DFT results

A (100)-oriented surface of monoclinic Ni5 Ta1 (C2/m, monoclinic) (film thickness 7.6 Å) was studied in r²SCAN, where its work function φ equals 4.7 eV.

Within PBEsol, a (0001)-oriented surface of hexagonal Au3 Ba1 Bi3 (P6_3/m, hexagonal) (film thickness 4.8 Å) is found to have a work function φ of 2.8 eV.

Within PBEsol, a (010)-oriented surface of orthorhombic Hf2 N1 (Pnnm, orthorhombic) (film thickness 13.6 Å) is found to have a work function φ of 3.6 eV.

Within r²SCAN, the (100) surface of ScNi2B2C (I4/mmm) (10.0 Å film) is found to have a work function φ of 4.4 eV.

A (0001)-oriented surface of rhombohedral F1 O1 Sm1 (R-3m, rhombohedral) (film thickness 6.4 Å) was studied in PBEsol, where its work function φ equals 4.9 eV.

Within LDA, a (110)-oriented surface of tetragonal Al4 Ga1 Y5 (P4/mmm, tetragonal) (film thickness 10.1 Å) is found to have a work function φ of 3.6 eV.

Within PBEsol, a film with its surfaces parallel to the (100) planes of Au3 Ba1 Ge1 (approximately 12 Å thick, indexed in the unit cell of the ordered structure) is found to have a work function φ of 3.8 eV.

A (110) film of La3PdZn (about 10 Å thick (on the ordered crystal's own axes), with Y for the outermost La) was studied in PBEsol, where its work function φ equals 3.1 eV.